Crystal & Symmetry & Case & Method & Remark & Result \\
\hline
Au2CdZn3AlGaS8 & P1 & - & TM & - & calculated electronic band gap 1.4 eV \\
KRb2BP2 & I4/mmm & - & DFT-r2SCAN & doubtful & direction-averaged hole mass mh (harmonic mean) 1.265 mₑ \\
BaZnSi & P63/mmc & - & HSE12s & - & calculated electronic band gap 0.0 eV \\
FrCs4HBr4 & I4/m & [100] axis strained by +3%, remaining dimensions unchanged & DFT-PBEsol & - & calculated minimum direct band gap 3.166 eV \\